DFT results

Ru2Cl5I (Amm2), neutral Cl vacancy (site 1 of 3), 32-atom cell | BEEF-vdW | DOS within ~0.4 eV of E<sub>F</sub>: 0.775 states/eV per atom
Cu<sub>5</sub>Pd<sub>5</sub>B<sub>2</sub> (F-43m), gallium substitutional on boron (GaB), 1 in 4 | DFT (LDA) | DOS within ~0.4 eV of E<sub>F</sub>: 0.318 states/eV per atom
Pd<sub>3</sub>W (Fmmm) | HSE03 | DOS within ~0.4 eV of E<sub>F</sub>: 0.502 states/eV per atom
gamma2-Al<sub>8</sub>Mn<sub>5</sub> | DFT-PBEsol | DOS within ~0.4 eV of E<sub>F</sub>: 0.689 states/eV per atom | near-E<sub>F</sub> spin polarization: -9.83 % | largest on-site spin moment: 0.862 μB
WC-type niobium(III) nitride, platinum substitutional on niobium (PtNb), 1 in 18 | AM05 | DOS within ~0.4 eV of E<sub>F</sub>: 0.160 states/eV per atom
PdFe<sub>2</sub>B<sub>2</sub> (P4/mbm) | DFT (LDA) | DOS within ~0.4 eV of E<sub>F</sub>: 0.782 states/eV per atom | near-E<sub>F</sub> spin polarization: -28.27 % | largest on-site spin moment: 1.841 μB
MoNbTa<sub>6</sub> (Cmmm), neutral niobium-on-molybdenum antisite defect (NbMo), 32-atom cell | r2SCAN+SOC | DOS within ~0.4 eV of E<sub>F</sub>: 1.231 states/eV per atom
PdTiTe<sub>4</sub> (P-3m1), nickel substitutional on palladium (NiPd), 1 in 4 | DFT-r2SCAN | DOS within ~0.4 eV of E<sub>F</sub>: 0.604 states/eV per atom